DFT-PBEsol predicts that AgCu (Amm2, #38) has an electronic DOS in a window of about ±0.2 eV centered on the Fermi energy of 0.330 states/eV per atom.